Simulation summary

According to r²SCAN ΔSCF on r²SCAN+rVV10 geometries, a surface Hf atom (bonded to 6 O and H; 1.2 Å below the adsorbate-free surface's top heavy atom) beside reacted B2H6 (split into BH2 (on Hf and O) and BH4 (on Hf)) on bare monoclinic HfO2(001) (coverage 0.95 per nm²) (remark: its lab check passed, but had no case like this; the surface is metastable, as it has a lower form; other products may be lower; less sure for a transition metal in a compound) has a core-level Hf 4f7/2 binding-energy shift (relative to the substrate's own line) of 0.23 eV, an initial-state part of the Hf 4f7/2 shift (relative to the substrate's own line) of 0.11 eV and a final-state (screening) part of the Hf 4f7/2 shift (relative to the substrate's own line) of 0.12 eV.